First-principles data

PW91 run on cubic BTO finished: formation enthalpy = -3.3 eV atom⁻¹; vs experimental value: BaTiO3 (P4mm): formation enthalpy = -1659.8 kJ/mol, or -3.4405 eV/atom (298 K)
LDA run on Y3Al5N8 (Cm) (remark: doubtful: it includes the strain energy of another functional's geometry) finished: formation enthalpy = -1.6 eV atom⁻¹
PET-OMat-S (machine-learned potential) run on InGa2Al2As5 (R3m) finished: formation enthalpy = -0.4 eV atom⁻¹
revPBE run on Co3PdNi2 (P3m1) finished: formation enthalpy = 0.1 eV atom⁻¹